pristine Ir(111), surface Ir atom (bonded to 9 Ir, and to O of the adsorbate; 0.1 Å above the adsorbate-free surface's top heavy atom; one of 3 alike) beside intact adsorbed O3, θ = 0.98 nm⁻² | r²SCAN+rVV10 (remark: at best metastable, as a reacted form is lower) | minimum Ir–Ir bond length: 2.67 angstrom | longest Ir–Ir bond length: 2.80 angstrom | length of the Ir-O bond to the adsorbed species: 1.98 angstrom
α-cristobalite SiO₂(101) slab with single (Q3) silanols at a coverage of 4.9 nm⁻², C atom (in CH3Cl3Mo; bonded to 3 H and Mo) of the adsorbed product of the step O-MoCl4* + AlMe3 → O-MoMeCl3* + AlMe2Cl (earlier: MoCl5 binds at O-H and loses Cl as HCl), θ = 0.61 nm⁻² | r²SCAN+rVV10 (remark: the product may have lower forms) | minimum C–H bond length: 1.09 angstrom | longest C–H bond: 1.10 angstrom | bonded C–Mo distance: 2.09 angstrom | height z (z = 0 at the top heavy atom of the adsorbate-free surface): 2.7 angstrom
Cu₂O(100) with 5.6×10¹⁴ cm⁻² bridging OH (copper native oxide model), methoxo(methyl)bis(methylcyclopentadienyl)hafnium adsorbed, supercell area 1.43 nm², p_gas = 10 Pa | transition-state theory on rev-vdW-DF2//r²SCAN+rVV10 (remark: not checked against measurements) | log10(equilibrium coverage) of the molecularly adsorbed species at 250 °C, as a fraction of sites and with reactions neglected: -7.5
zinc-blende indium monophosphide (F4̄3m), Ge-for-P substitution, 1×10²⁰ cm⁻³ of defects in the -1 charge state, neglecting phonon-carrier scattering | PBEsol (partly with r²SCAN force constants) + T-matrix and Boltzmann transport (remark: the same calculation in r2SCAN missed its lab check on dopants that give free carriers; the defect's scattering is probably a little low) | phonon thermal conductivity at 200 K: 43.1 W/(m·K) | phonon thermal conductivity at 400 K: 21.8 W/(m·K) | phonon thermal conductivity at 600 K: 13.9 W/(m·K)
polar orthorhombic (Pca2_1) Hf₀.₅Zr₀.₅O₂, La on 6.25% of cation sites, compensating O vacancies on 1.56% of O sites, uncompensated O vacancies on 3.12% of O sites, cell and ions relaxed to zero stress, single Hf₁₅Zr₁₅La₂O₆₁ SQS cell, single-domain state, 1 along the long axis, 3 along P measured from the fluorite phase | DFT-PBEsol (remark: not checked against measurements; the gap is narrow, which makes responses unsure) | piezoelectric strain coefficient d33: -3.5 pm/V | piezoelectric strain coefficient d31: -1.7 pm/V | piezoelectric strain coefficient d32: -2.7 pm/V | piezoelectric strain coefficient d15: -3.5 pm/V | piezoelectric strain coefficient d24: 7.2 pm/V | film piezoelectric modulus d33,f under substrate clamping, along c: -5.01 pm/V
atomic H adsorbed on fluorinated α-Al2O3(0001), with 15.3 bridging F per nm², θ = 0.73 nm⁻² | RPBE-D3//r²SCAN+rVV10 (remark: not checked against measurements) | adsorption energy (negative if bound): -0.03 eV | adsorption energy per half H₂ molecule consumed, free H₂ as reference: 2.26 eV
monoclinic indium gallium zinc oxide (P2/m), pair made of a Ga-on-Zn antisite and a Zn-on-Ga antisite, Ga and Zn ordered in rows, charge +1, spin 1/2, about C1 symmetry, nucleus: O with 3 Zn at 1.96 to 2.01 Å and 1 Ga at 2.01 Å, 2.59 Å from the atom with the most spin | PBEsol on HSE06 geometries | ¹⁷O A_iso: -5.00 MHz | ¹⁷O anisotropic hfi parameter (A∥ − a)/2: -16.6 MHz | ¹⁷O quadrupolar coupling constant CQ: -2.44 MHz | spin-up minus spin-down electron count in the atom's Voronoi cell: 0.101 electrons
amorphous multicomponent oxide with In, Ga and Zn cations in a mole ratio of 2:1:2, O atom (bonded to 1 In and 3 Zn; 3.71 Å from the defect) at an O vacancy (charge 0; the missing O was bonded to 2 In and 2 Zn; nearest metals In at 2.0 Å, In at 2.2 Å, Zn at 2.6 Å, Zn at 3.1 Å and In at 3.7 Å) | DFT-r2SCAN (remark: such values missed their lab check; a learned potential made the glass; it may ionize in a larger cell) | ¹⁷O quadrupole coupling constant (C_Q): 2.18 MHz | EFG tensor asymmetry: 0.81
CHCCHCHCHC adsorbed on Ru/Si-terminated CsCl-type RuSi(110) | rev-vdW-DF2 | d(C_ads–Si_surf), shortest: 1.82 angstrom | d(C_ads–Ru_surf), shortest: 2.06 angstrom | longest intra-adsorbate C-C bond length: 1.44 angstrom
free-standing Hf₀.₅Zr₀.₅O₂ slab (parent phase: tetragonal P42/nmc, orientation: (112), cation layers: 8), Miller indices referred to a 3.6 × 3.6 × 5.2 Å cell, alternating Hf and Zr planes, 2×1 supercell, clean surfaces | r²SCAN+rVV10 (remark: not checked against measurements; it may have no barrier to the lower form; only metastable; the k-mesh can miss a band edge) | average ionization potential of the two surfaces: 6.41 eV | EA (average of both surfaces): 2.36 eV | calculated energy band gap (counting any surface states): 4.05 eV
bare Cu(111) surface, (diisopropylamino)silane adsorbed on a full inhibitor layer of butanethiol (bound by BuSH → C4H9S* + ½ H2; 6.1 per nm²), supercell area 1.48 nm², p_gas = 10 Pa | transition-state theory on optB88-vdW//r²SCAN+rVV10 (remark: not checked against measurements; with estimated vibrations) | log10(equilibrium coverage) of the molecularly adsorbed species at 250 °C, as a fraction of sites and with reactions neglected: -9.2
(110) surface of silicon with every outermost atom terminated by a single hydrogen atom, etch step (*Si)(*SiH)SiF2 + HF(g) + H2O(g) → (*Si)SiF3 + *SiH2 + H2O(g) (HF breaking the Si-Si chain bond, with H2O as the proton's relay; once the site has reacted with 1 HF), 1.25 nm² surface cell | HSE06-D3(BJ)//r²SCAN+rVV10 with a ωB97M-V cluster correction (remark: not checked against measurements) | combined adsorption energy E_ads of both molecules in the pre-reaction complex (negative if favourable): -0.74 eV | reaction energy from separated reactants to separated products: -0.70 eV | adsorbed product complex energy with respect to the isolated reactants: -0.91 eV | desorption energy of the gas-phase product: 0.21 eV
amorphous multicomponent oxide with In, Ga and Zn cations in a mole ratio of 2:1:1, In atom (bonded to 6 O at 2.06 to 2.21 Å), undefected host, quenched structure no. 4 | r²SCAN with semicore states (remark: such values missed their lab check, which had only other elements; a learned potential made the glass) | ¹¹⁵In C_Q: -156 MHz
orthorhombic Al₃Ni₅ (Cmmm), vacancy on the Al sublattice, a < b setting | DFT-PBEsol (remark: the same calculation in r2SCAN missed its lab check on diffusion in compounds; a lower path may exist) | Em (∥ a): 2.42 eV | Qa (E_f + Em), stoichiometric crystal at 300 °C: 3.94 eV
GaHF⁺ → GaH⁺ + F (gas phase) | ωB97M-V//ωB97X-D3(BJ) (remark: not checked against measurements) | ΔE of dissociation at 0 K: 4.49 eV
pristine Mo(110), ordered monolayer of the alkyne C8H6 (R-C≡CH → RCC* + ½ H2, R = phenyl), coverage 4.09 molecules nm⁻², 2 per surface cell | optB88-vdW on rev-vdW-DF2 geometries (remark: not checked against measurements) | per-molecule reaction energy ΔEr (from the uncoated surface and gaseous reactant, ΔEr < 0 favorable): -3.65 eV
orthorhombic LaNb₂O₇Rb₂ (Cmcm), structure relaxed with r2SCAN, axes chosen so that a > b > c | DFT-r2SCAN | mean Fermi velocity vF: 5.71 ×10⁵ m/s
β-carborundum, F-for-C substitution, 3C polytype, charge +2, spin 1/2, about C3v symmetry, nucleus: F with 1 Si at 1.82 Å, part of the defect, 2.35 Å from the atom with the most spin | DFT-HSE06 (remark: probably depends on the cell's size) | spin-up minus spin-down electron count in the atom's Voronoi cell: 0.049 electrons | Ns↑ − Ns↓ in the atom's PAW sphere: 0.011 electrons | l = 1 component of the spin population in the atom's PAW sphere: -0.004 electrons
gas-phase ion-pair formation e⁻ + Hguan → (CH3)2NC(NH)NCH(CH3)2⁻ + iPr⁺ + e⁻, parent molecule: N,N'-diisopropyl-N'',N''-dimethylguanidine | B2GP-PLYP-D3(BJ)//ωB97X-D3(BJ) (remark: not checked against measurements) | thermodynamic threshold (T = 0 K): 8.54 eV
monoclinic hafnium(IV) oxide, Ru-for-Hf substitution, charge -3, spin 1/2, about C1 symmetry, nucleus: Ru with 4 O at 2.02 to 2.13 Å and 1 Hf at 2.67 Å, part of the defect and with the most spin | DFT-HSE06 (remark: not checked against measurements; this charge is never the stable one) | quadrupolar coupling constant of ruthenium-101: -164 MHz | asymmetry parameter of the electric-field-gradient (EFG) tensor: 0.89
α-gallium mononitride, pair made of a Mg-for-Ga substitution and F in an interstitial position, minimum-energy configuration at every charge state | DD-r²SCAN (remark: not checked against measurements) | P_min (q = 0), lowest principal value of the elastic dipole tensor Pij (P > 0 for expansion): 12.2 eV | median of the three elastic dipole tensor eigenvalues for the defect with charge 0 (positive when the crystal tends to expand): 13.7 eV | P1 in the 0 charge state (elastic dipole principal values ordered P1 ≥ P2 ≥ P3, positive for dilatation of the crystal): 21.8 eV
amorphous In-Ga-Zn oxide (In:Ga:Zn = 5:1:3), metal with a share of the trapped electrons at interstitial H (charge -1; with two electrons trapped on metals) | LAK on r²SCAN geometries (remark: such values missed their lab check, which had only other elements; a learned potential made the glass; most sites may ionize in a larger cell; some sites aren't minima in HSE06; most sites include a lasting rearrangement of the glass; most sites are probably less stable than at charge +1) | mean abs(C_Q) of ¹¹⁵In over 21 sites where the atom is In: 248 MHz | lower end of the range of ¹¹⁵In C_Q magnitudes at 21 indium sites: 125 MHz | ¹¹⁵In nuclear quadrupole coupling constant C_Q (absolute value, maximum over 21 indium sites): 433 MHz | 1σ dispersion in the magnitude of C_Q (e²qQ/h) for ¹¹⁵In over 21 indium sites: 75 MHz | ¹¹⁵In C_Q magnitude (mean of the 4 sites with 3 O neighbors): 330 MHz | ¹¹⁵In C_Q magnitude (mean of the 12 sites with 4 O neighbors): 236 MHz
calcium-doped ZrO₂ in the polar Pca2_1 phase, Ca on 3.12% of cation sites with compensating V_O on 1.56% of O sites, single-domain (111) epitaxial film at -3% in-plane biaxial strain, single Zr₃₁CaO₆₃ SQS, 1 ∥ long axis, 3 ∥ polarization defined relative to the fluorite phase | DFT-PBEsol (remark: not checked against measurements) | stress-form piezoelectric constant (e33): -2.71 C/m² | stress-form piezoelectric constant (e31): -0.65 C/m² | stress-form piezoelectric constant (e32): -2.40 C/m² | stress-form piezoelectric constant (e15): -0.06 C/m² | stress-form piezoelectric constant (e24): 0.83 C/m²
(411) twin boundary in θ-CuAl2 | RPBE (remark: not checked against measurements) | interfacial energy of the grain boundary: 0.410 J/m^2
thermal atomic layer deposition of Ru on Ru(0001) from Ru(CH₂CHCHCH₂)(CO)₃ and NH₃, with Ru(CH₂CHCHCH₂)(CO)₃ dosed first, doses: 10 Pa for 2 s then 100 Pa for 10 s, with 5 s purges | a mean-field microkinetic model on rev-vdW-DF2 (worse than guessing on published processes) (remark: this model missed its lab check; the precursor already loosens a ligand as it lands; the model has no sink for the precursor's carbon, so any that stays limits growth; no growth of Ru, with solid C favoured; that may be false, as this functional puts deposition too far uphill) | net Ru deposition per ALD cycle at 100 °C: 0.00 atoms/nm² | net Ru deposition per ALD cycle at 200 °C: 0.00 atoms/nm² | net Ru deposition per ALD cycle at 300 °C: 0.00 atoms/nm²
Al + H⁻ dissociation channel of gas-phase AlH⁻ | ωB97M-V//ωB97X-D3(BJ) (remark: not checked against measurements; more diffuse functions might bind the anion more) | ΔE of dissociation at 0 K: 2.41 eV
gas-phase dissociative electron attachment e⁻ + GeMe2(NH2) → GeMe(NH2)⁻ + CH3 | ωB97M-V//ωB97X-D3(BJ) (remark: not checked against measurements) | thermodynamic threshold (T = 0 K): 1.53 eV
WC (P-6m2), interstitial Na | DFT-r2SCAN | net Bader charge of sodium: 0.65 e | Na magnetic moment: 0.0 μ_B | trace of the relaxation volume tensor: 13.6 Å^3 | closest Na-C contact: 1.90 angstrom | closest Na-W contact: 2.32 angstrom
amorphous In-Ga-Zn oxide (In:Ga:Zn = 5:1:6), Zn atom (neighbours O at 1.90, 1.96, 2.00 and 2.22 Å; nearest metal Zn at 3.02 Å; 2.61 Å from the defect) at interstitial H (charge 0; as H on metal; nearest metals Ga at 1.8 Å, Zn at 2.6 Å, Zn at 2.7 Å, Ga at 2.7 Å and In at 3.1 Å) | DFT-r2SCAN (remark: a learned potential made the glass; this form is never the stable one in HSE06) | Ns↑ − Ns↓ in the atom's PAW sphere: -0.003 electrons | p contribution to the atom's net spin in its projector augmented-wave (PAW) sphere: -0.003 electrons | local d spin magnetization in the PAW sphere: 0.001 electrons
Re(0001) with 3.8 F per nm² on its terrace, etch step *ReO3 + *F → ReO3F(g) (the Re is an adatom, and takes F from the terrace), 1.05 nm² cell | RPBE//r²SCAN+rVV10 (remark: not checked against measurements; a higher saddle may lie on the way; the products lie above the transition state; the saddle covers only part of the step) | reaction barrier: 0.49 eV | overall barrier including desorption (largest rise from any state to a later one): 1.55 eV
N on O's site in amorphous Ga2O3, mean over sites | DFT-HSE06 (remark: a learned potential made the glass; not checked against measurements, and a related check on crystals missed) | ε(+1/-1) − Ev: 1.98 eV
the gas-phase reaction BCl3(SMe2) → BCl3 + Me2S | a collision-limit estimate on ωB97M-V//PBE0-D3(BJ) (remark: not checked against measurements; at the collision or kT/h limit) | maximum possible log10 k∞ at 400 °C, k∞ in s⁻¹: 13.1